formula; symmetry; functional; result
hexagonal Sr5Pa3O12; P-62m; r²SCAN; "saturation magnetization 0.036 T; spin polarization at E_F 100 %"
orthorhombic Ti3Fe4Ge2Si2; Immm; r²SCAN; "saturation magnetization 0.59 T; spin polarization at E_F -20 %"
triclinic Ce2U3O10; P-1; r2SCAN+U; "saturation magnetization 0.34 T; spin polarization at E_F 100 %"
monoclinic KYb(CO3)2; C2/c; r²SCAN; saturation magnetization 0.092 T
hexagonal V2Co12P7; P-6; r²SCAN; "saturation magnetization 0.66 T; spin polarization at E_F 64 %"
YSc5Mg4; P4/mmm; r²SCAN; "saturation magnetization 0.012 T; spin polarization at E_F 1 %"
orthorhombic CoNiB; Fdd2; r²SCAN; "saturation magnetization 0.19 T; spin polarization at E_F -24 %"
monoclinic Fe4OF7; Cm; r2SCAN+U; saturation magnetization 0.081 T
monoclinic Ca5Mn3Cl16; Cm; r2SCAN+U+rVV10; saturation magnetization 0.092 T
rhombohedral Ag2PuI6; R3; r2SCAN+rVV10; saturation magnetization 0.14 T
orthorhombic Y4ZnTe; Pnma; r²SCAN; "saturation magnetization 0.014 T; spin polarization at E_F -15 %"
monoclinic MgIrCl6; C2; r2SCAN+rVV10; "saturation magnetization 0.064 T; spin polarization at E_F -99 %"
cubic La4AlGe; F-43m; r²SCAN; "saturation magnetization 0.11 T; spin polarization at E_F 17 %"
monoclinic CsRbCuF6; C2; r²SCAN; saturation magnetization 0.060 T
tetragonal BaScMg2; P4/mmm; r²SCAN; "saturation magnetization 0.031 T; spin polarization at E_F -11 %"
monoclinic Ni6PdPt3; P2_1/m; r²SCAN; "saturation magnetization 0.62 T; spin polarization at E_F -66 %"